Computed values

Formula; Case; Functional; Remark; Result
gaseous Hf(OiPr)⁺; singlet, cation of: isopropoxohafnium; r2SCAN-D4//ωB97X-D3(BJ); -; electronic energy of the triplet relative to the singlet 0.24 eV
gaseous HfCpCl2⁻; singlet, anion of: dichloro(cyclopentadienyl)hafnium; PBE0-D3(BJ)//ωB97X-D3(BJ); a ground state's spin is unsure; electronic energy of the triplet relative to the singlet 0.01 eV
gaseous Ru(allyl)⁻; singlet, anion of: (allyl)ruthenium; r2SCAN-D4//ωB97X-D3(BJ); "a ground state's spin is unsure; lacks the spin-orbit correction"; "electronic energy of the triplet relative to the singlet 0.04 eV; electronic energy of the quintet relative to the singlet 0.33 eV"
gaseous Ta(O)Me2⁻; singlet, anion of: dimethyloxotantalum; ωB97M-V//ωB97X-D3(BJ); -; electronic energy of the triplet relative to the singlet 0.44 eV
gaseous PtBr(CO)⁺; singlet, cation of: bromo(carbonyl)platinum; PBE0-D3(BJ)//ωB97X-D3(BJ); -; electronic energy of the triplet relative to the singlet 0.38 eV
gaseous Ta(NEt2)3; name: tris(diethylamido)tantalum; B2GP-PLYP-D3(BJ)//ωB97X-D3(BJ); -; electronic energy of the triplet relative to the singlet 0.38 eV
gaseous Ta(NEtMe)3; name: tris(ethylmethylamido)tantalum; ωB97M-V//ωB97X-D3(BJ); -; electronic energy of the triplet relative to the singlet 0.21 eV
gaseous Mo(allyl)3⁺; singlet, cation of: tris(allyl)molybdenum; PBE0-D3(BJ)//ωB97X-D3(BJ); a ground state's spin is unsure; electronic energy of the triplet relative to the singlet 0.03 eV
gaseous IrS2⁻; singlet, anion of: iridium disulfide; ωB97M-V//ωB97X-D3(BJ); -; electronic energy of the triplet relative to the singlet 0.47 eV
gaseous Re(OH)4⁺; singlet, cation of: tetrahydroxorhenium; r2SCAN-D4//ωB97X-D3(BJ); -; electronic energy of the triplet relative to the singlet 0.33 eV
gaseous IrO2Br2⁺; singlet, cation of: dibromodioxoiridium; B2GP-PLYP-D3(BJ)//ωB97X-D3(BJ); -; electronic energy of the triplet relative to the singlet 1.15 eV
gaseous ZrCl2(OiPr)⁻; singlet, anion of: dichloro(isopropoxo)zirconium; B2GP-PLYP-D3(BJ)//ωB97X-D3(BJ); -; electronic energy of the triplet relative to the singlet 0.32 eV
gaseous IrCl3Br⁺; singlet, cation of: bromotrichloroiridium; r2SCAN-D4//ωB97X-D3(BJ); -; electronic energy of the triplet relative to the singlet 0.40 eV
gaseous HfCl2; name: hafnium dichloride; ωB97M-V//ωB97X-D3(BJ); -; electronic energy of the triplet relative to the singlet 0.58 eV
gaseous Ni(dmamp)2; name: bis(1-dimethylamino-2-methyl-2-propoxo)nickel; PBE0-D3(BJ)//ωB97X-D3(BJ); -; electronic energy of the triplet relative to the singlet 0.07 eV
gaseous LaCl2⁻; singlet, anion of: lanthanum dichloride; B2GP-PLYP-D3(BJ)//ωB97X-D3(BJ); -; electronic energy of the triplet relative to the singlet 0.32 eV
gaseous Pt(O2CH)⁻; singlet, rearranged, anion of: (formato)platinum; ωB97M-V//ωB97X-D3(BJ); -; electronic energy of the triplet relative to the singlet 0.40 eV
gaseous CHCl; name: chloromethylene; B2GP-PLYP-D3(BJ)//ωB97X-D3(BJ); a ground state's spin is unsure; electronic energy of the triplet relative to the singlet 0.12 eV
gaseous Rh(OH)2⁺; singlet, cation of: dihydroxorhodium; PBE0-D3(BJ)//ωB97X-D3(BJ); a ground state's spin is unsure; "electronic energy of the triplet relative to the singlet -0.01 eV; electronic energy of the quintet relative to the singlet 0.17 eV"
gaseous Pd(allyl)⁻; singlet, rearranged, anion of: (allyl)palladium; ωB97M-V//ωB97X-D3(BJ); -; electronic energy of the triplet relative to the singlet 0.54 eV
gaseous MoCl2Br3⁺; singlet, cation of: tribromodichloromolybdenum; r2SCAN-D4//ωB97X-D3(BJ); a ground state's spin is unsure; electronic energy of the triplet relative to the singlet 0.53 eV
gaseous Hf(NCO)⁺; singlet, cation of: (isocyanato)hafnium; B2GP-PLYP-D3(BJ)//ωB97X-D3(BJ); -; electronic energy of the triplet relative to the singlet 0.33 eV
gaseous La(iPrCp); name: (isopropylcyclopentadienyl)lanthanum; B2GP-PLYP-D3(BJ)//ωB97X-D3(BJ); a ground state's spin is unsure; electronic energy of the triplet relative to the singlet 0.08 eV
gaseous Ir(C2H4)(CO)⁺; singlet, cation of: carbonyl(ethylene)iridium; B2GP-PLYP-D3(BJ)//ωB97X-D3(BJ); -; electronic energy of the triplet relative to the singlet 0.65 eV
gaseous Rh(C2H4)(CO)⁺; singlet, cation of: carbonyl(ethylene)rhodium; B2GP-PLYP-D3(BJ)//ωB97X-D3(BJ); a ground state's spin is unsure; electronic energy of the triplet relative to the singlet 0.34 eV
gaseous Rh(hfac)(C2H4); name: (ethylene)(hexafluoroacetylacetonato)rhodium; r2SCAN-D4//ωB97X-D3(BJ); -; electronic energy of the triplet relative to the singlet 0.34 eV
gaseous MoO(Me-amd)⁺; singlet, cation of: (N,N'-dimethylacetamidinato)oxomolybdenum; PBE0-D3(BJ)//ωB97X-D3(BJ); -; electronic energy of the triplet relative to the singlet 0.08 eV
gaseous CuO⁻; singlet, anion of: copper monoxide; PBE0-D3(BJ)//ωB97X-D3(BJ); -; electronic energy of the triplet relative to the singlet 0.17 eV
gaseous Zr(NMe2)2(OH)⁻; singlet, anion of: bis(dimethylamido)(hydroxo)zirconium; r2SCAN-D4//ωB97X-D3(BJ); -; electronic energy of the triplet relative to the singlet 0.39 eV
gaseous WCp(CO)⁻; singlet, anion of: carbonyl(cyclopentadienyl)tungsten; ωB97M-V//ωB97X-D3(BJ); "a ground state's spin is unsure; spin-contaminated; the ion may have a lower form"; "electronic energy of the triplet relative to the singlet 0.08 eV; electronic energy of the quintet relative to the singlet -0.07 eV"
gaseous Ru(OH)3⁻; singlet, anion of: trihydroxoruthenium; B2GP-PLYP-D3(BJ)//ωB97X-D3(BJ); a ground state's spin is unsure; "electronic energy of the triplet relative to the singlet 0.18 eV; electronic energy of the quintet relative to the singlet 0.36 eV"
gaseous Ti(OtBu)3⁻; singlet, anion of: tris(tert-butoxo)titanium; r2SCAN-D4//ωB97X-D3(BJ); -; electronic energy of the triplet relative to the singlet 0.27 eV